With r2SCAN+rVV10, we obtain for Cs₂ReO₃Cl₃ (Pnma, no. 62) an elastic tensor component C44 of 7.0 GPa, an elastic tensor component C55 of 10.7 GPa and an elastic tensor component C66 of 7.3 GPa.
With r²SCAN, we obtain for HfNbMnFe (F-43m, no. 216) a reflectivity (450 nm) of 61 %, a reflectivity (550 nm) of 57 %, a reflectivity (633 nm) of 57 % and a reflectivity (650 nm) of 57 %.
With r²SCAN, we obtain for Sc₅TiZn₄ (P4/mmm, no. 123) an average Sc Bader charge of 1.36 e, an average Ti Bader charge of -0.88 e and an average Zn Bader charge of -1.48 e.
With r²SCAN, we obtain for Y₃Si₂ (P4/mbm, no. 127) a smallest silicon–silicon separation d_min of 2.47 angstrom and a first-neighbor distance r(Y–Si) of 3.01 angstrom.
With r²SCAN, we obtain for Ac₂MgTiS₆ (C2/m, no. 12) a V_zz at the Ti nucleus of -0.46 ×10²¹ V/m², a Ti quadrupolar asymmetry parameter η_Q of 0.47, a magnitude of C_Q(Ti) of 2.76 MHz and a position of the highest-frequency peak in the titanium NQR spectrum of 0.578 MHz.
With r²SCAN, we obtain for IrSb₂ (P2₁/c, no. 14) an average Ir Bader charge of -0.84 e and an average Sb Bader charge of 0.42 e.
Calculations on Ca2Ir2Sn (C2/c) with r²SCAN yield a shear modulus μ of 38.6 GPa, a tensile modulus of 101 GPa, a Poisson ratio of 0.31, a density of 8.64 g/cm³, an incompressibility K of 83.6 GPa and an A_U of 0.48.
With r²SCAN, we obtain for YbPdCu₄ (F-43m, no. 216) a Drude plasma energy ħΩ_p of 4.05 eV, a v_F,rms of 4.47 ×10⁵ m/s and a ρ_0λ product of 13.9 ×10⁻¹⁶ Ω m².